Task: estimate the r2SCAN result for C2GeSi in P-4m2 (+3% (001) biaxial strain, out-of-plane dimension fixed).
Answer: mean distance to the nearest neighbour 1.953 Å, shortest distance from Ge to its first shell of neighbours 2.008 Å and longest distance from Ge to its first shell of neighbours 2.008 Å

Q: What does r2SCAN give for Nb2W3Mo4 in P-3m1 (+1% biaxial strain in the (0001) plane, other dimensions held)?
A: The mean distance to the nearest neighbour is 2.744 Å, the shortest distance from W to its first shell of neighbours is 2.737 Å and the longest distance from W to its first shell of neighbours is 3.206 Å.

Q: What does r2SCAN give for AuBa2O6Sc in Fm-3m (constrained to the Ba2YAuO6 lattice)?
A: The mean distance to the nearest neighbour is 2.241 Å and the mean distance from the Sc site to its 6 nearest neighbours is 2.147 Å.

Q: What does HSE06 give for F6NaScSr in P312 (remark: doubtful: two programs disagree under PBEsol)?
A: The mean distance to the nearest neighbour is 2.099 Å and the mean distance from the Sc site to its 6 nearest neighbours is 2.022 Å.

Task: estimate the r2SCAN result for C4Ta2WZr in Cmmm (constrained to the Ta2WTiC4 lattice).
Answer: mean distance to the nearest neighbour 2.179 Å and mean distance from the Zr site to its 6 nearest neighbours 2.247 Å

Q: What does r2SCAN give for HfN2Zn in P3m1 (+4.5% strain along the [0001] axis, no transverse cell relaxation)?
A: The mean distance to the nearest neighbour is 2.079 Å, the shortest distance from Zn to its first shell of neighbours is 2.003 Å and the longest distance from Zn to its first shell of neighbours is 2.182 Å.

Task: estimate the PBEsol result for BaGa2Ge2 in I4/mmm (constrained to the BaSn2Ge2 lattice).
Answer: mean distance to the nearest neighbour 2.986 Å and mean distance from the Ga site to its 4 nearest neighbours 2.789 Å

Task: estimate the r2SCAN result for Al4As2PSb in P-4m2 (constrained to the Ga4PAs2Sb lattice).
Answer: mean distance to the nearest neighbour 2.459 Å and mean distance from the Al site to its 4 nearest neighbours 2.483 Å

Task: estimate the r2SCAN result for Ag2ZnGeTe4 in I-4 (+1.2% shear strain between [100] and [001]).
Answer: mean distance to the nearest neighbour 2.666 Å, shortest distance from Zn to its first shell of neighbours 2.641 Å and longest distance from Zn to its first shell of neighbours 2.650 Å

Q: What does HSE06 give for CdO6Sr2Zn3 in C2 (constrained to the Ba2Zn3CdO6 lattice)?
A: The mean distance to the nearest neighbour is 2.138 Å and the mean distance from the Sr site to its 8 nearest neighbours is 2.805 Å.

Task: estimate the HSE06 result for half-Heusler RhScTe (+2.25% (001) biaxial strain, out-of-plane dimension fixed).
Answer: mean distance to the nearest neighbour 2.749 Å, shortest distance from Rh to its first shell of neighbours 2.749 Å and longest distance from Rh to its first shell of neighbours 2.749 Å

Q: What does r2SCAN give for AlAu6Pd in I4/mmm (constrained to the MgPdAu6 lattice)?
A: The mean distance to the nearest neighbour is 2.827 Å and the mean distance from the Al site to its 12 nearest neighbours is 2.827 Å.

Task: estimate the r2SCAN result for F5PdRb2 in P4/mmm (+2.4% (100) biaxial strain, out-of-plane dimension fixed).
Answer: mean distance to the nearest neighbour 2.257 Å, shortest distance from Rb to its first shell of neighbours 3.024 Å and longest distance from Rb to its first shell of neighbours 3.096 Å

Task: estimate the r2SCAN result for AlLa2Si2 in Immm (constrained to the La2InSi2 lattice).
Answer: mean distance to the nearest neighbour 2.855 Å and mean distance from the Al site to its 4 nearest neighbours 2.865 Å

Task: estimate the PBEsol result for YFe2GeSi in I4mm (+1.5% biaxial strain in the (001) plane, other dimensions held).
Answer: mean distance to the nearest neighbour 2.431 Å, shortest distance from Si to its first shell of neighbours 2.247 Å and longest distance from Si to its first shell of neighbours 2.247 Å

Q: What does PBEsol give for Mg3CdSe4 in R-3m (on the lattice of Mg3ZnSe4)?
A: The mean distance to the nearest neighbour is 2.693 Å and the mean distance from the Cd site to its 6 nearest neighbours is 2.758 Å.

Q: What does r2SCAN give for wurtzite-derived Mg2N3Sb (-2.4% strain along the [001] axis, no transverse cell relaxation)?
A: The mean distance to the nearest neighbour is 1.997 Å, the shortest distance from N to its first shell of neighbours is 1.948 Å and the longest distance from N to its first shell of neighbours is 2.143 Å.

Task: estimate the r2SCAN result for Ag2Sn3 in P-3m1 (constrained to the Ag2In3 lattice).
Answer: mean distance to the nearest neighbour 2.829 Å and mean distance from the Sn site to its first shell of neighbours 3.106 Å

Task: estimate the r2SCAN result for MnCu in P4/mmm (on the lattice of MnPd).
Answer: mean distance to the nearest neighbour 2.710 Å and mean distance from the Cu site to its 12 nearest neighbours 2.771 Å

Q: What does r2SCAN give for magnesium germanium diphosphide in P-4m2 (-1.5% strain along the [100] axis, no transverse cell relaxation)?
A: The mean distance to the nearest neighbour is 2.380 Å, the shortest distance from Mg to its first shell of neighbours is 2.484 Å and the longest distance from Mg to its first shell of neighbours is 2.489 Å.

Q: What does r2SCAN give for Na2Pb2S3 in C2/m (+1.5% strain along the [001] axis, no transverse cell relaxation)?
A: The mean distance to the nearest neighbour is 2.693 Å, the shortest distance from S to its first shell of neighbours is 2.673 Å and the longest distance from S to its first shell of neighbours is 3.064 Å.

Task: estimate the PBEsol result for CGaLa3 in Pm-3m (constrained to the Gd3GaC lattice).
Answer: mean distance to the nearest neighbour 2.621 Å and mean distance from the La site to its 2 nearest neighbours 2.421 Å

Task: estimate the r2SCAN result for β-gallium sesquioxide in C2/m (+2% (001) biaxial strain, out-of-plane dimension fixed).
Answer: mean distance to the nearest neighbour 1.879 Å, shortest distance from O to its first shell of neighbours 1.846 Å and longest distance from O to its first shell of neighbours 2.112 Å

Q: What does HSE06 give for GeN4SiSr2 in I-4 (constrained to the Ca2GeSiN4 lattice)?
A: The mean distance to the nearest neighbour is 1.922 Å and the mean distance from the Sr site to its 4 nearest neighbours is 2.482 Å.

Q: What does r2SCAN give for In2PSb in R3m (on the lattice of In2AsSb)?
A: The mean distance to the nearest neighbour is 2.687 Å and the mean distance from the P site to its 4 nearest neighbours is 2.672 Å.

Task: estimate the r2SCAN result for Ba2In3Sn in Cm (constrained to the Sr2In3Sn lattice).
Answer: mean distance to the nearest neighbour 3.121 Å and mean distance from the Ba site to its 16 nearest neighbours 3.795 Å

Q: What does r2SCAN give for HgSe6Zn5 in P3m1 (constrained to the HgZn5S6 lattice)?
A: The mean distance to the nearest neighbour is 2.350 Å and the mean distance from the Se site to its 4 nearest neighbours is 2.376 Å.

Task: estimate the r2SCAN result for GaOPSr in P3m1 (constrained to the BaGaPO lattice).
Answer: mean distance to the nearest neighbour 2.192 Å and mean distance from the Sr site to its 3 nearest neighbours 2.495 Å

Task: estimate the PBEsol result for PbSe4Sn2Zn in C2/m (constrained to the PbCdSn2Se4 lattice).
Answer: mean distance to the nearest neighbour 2.734 Å and mean distance from the Zn site to its 6 nearest neighbours 2.745 Å

Q: What does r2SCAN give for Al3Bi3In4P4 in R3m (constrained to the In4Al3P4Sb3 lattice)?
A: The mean distance to the nearest neighbour is 2.515 Å and the mean distance from the Bi site to its 4 nearest neighbours is 2.720 Å.

Q: What does r2SCAN give for SbYZn6 in P4/mmm (constrained to the YPd6Sb lattice)?
A: The mean distance to the nearest neighbour is 2.822 Å and the mean distance from the Zn site to its 12 nearest neighbours is 2.867 Å.

Task: estimate the r2SCAN result for GaIrLaN in P4/nmm (constrained to the LaPtGaN lattice).
Answer: mean distance to the nearest neighbour 2.185 Å and mean distance from the Ir site to its 8 nearest neighbours 2.636 Å